DFT results

MnPdAs [P-62m]
functional: DFT-r2SCAN
remark: the magnetic order is undecided
saturation magnetic polarisation Js: 0.98 T
magnitude of the spin polarisation P at the Fermi energy: 75 %
energy advantage of parallel spin alignment over the best alternative arrangement: 4 meV per magnetic atom

Cs2HfF6 [P-3m1]
functional: the study of doping limits (r2SCAN, against HSE06's band edges)
n-type doping limit (E_CBM − EF): 0.96 eV
p-type doping limit relative to the valence band maximum: 1.09 eV

spinel Sn3N4 [Fd-3m]
functional: DFT-r2SCAN
compression modulus: 187 GPa
measured: bulk modulus 149 GPa (γ, spinel, equation of state)

Mo3Zn3N [Fd-3m]
functional: DFT-PBEsol
G-modulus: 119 GPa
tensile modulus: 306 GPa

Zr2Ni3Al5 [R3m]
functional: DFT-r2SCAN
formation energy from the elements: -0.64 eV atom⁻¹

Ti2Te [Pnma]
functional: DFT-r2SCAN
G-modulus: 59 GPa
tensile modulus: 151 GPa

ScPd4Au3 [I4/mmm], interstitial H
functional: DFT-r2SCAN
H binding energy (one added atom): -0.29 eV
V(host + one H atom) − V(host): 3.0 Å3
net cell magnetic moment change ΔM for one added H atom: 0.00 μ_B

WCr2 [Fd-3m]
functional: DFT-r2SCAN
G-modulus: 72 GPa
tensile modulus: 201 GPa